DFT results

formula  space group  system  method  remark  result
PtS$_2$ (platinum disulfide)  No. 164  substitutional Cl on the S site (ClS), under -0.8% of biaxial strain in the (0001) plane, 1 in 18  PBE+D3(BJ)  -  lattice parameter along the a axis 3.555 Å; lattice parameter c 4.896 Å; ⟨d⟩ from the doped site to its 3 NNs 2.558 Å; volume change per atom 1.408 %
(111) CaF2-type nickel disilicide surface  -  15.7 Å film  PBEsol  doubtful: it includes the strain energy of another functional's geometry  E$_{surf}$ 1.23 J m⁻²
PdPtCd4Mg2  Pmm2  -  PBEsol  -  D(E) averaged from about 0.4 eV below to about 0.4 eV above E$_F$ 0.377 states/eV per atom
Ta2Nb2P3N  C2  -  PET-MAD-S 1.6 (machine-learned potential)  -  modulus of rigidity (Hill average) 129.0 GPa; isotropic Young's modulus in the Voigt–Reuss–Hill (VRH) scheme 319.5 GPa; maximum phonon frequency at Γ (simulation cell) 484.6 cm⁻¹; mixing energy relative to TaNbP$_2$ and TaNbN$_2$ in the Imm2 structure 218.8 meV atom⁻¹; Poisson's ratio (Hill) 0.238; longitudinal acoustic velocity (polycrystalline average) 6.364 km/s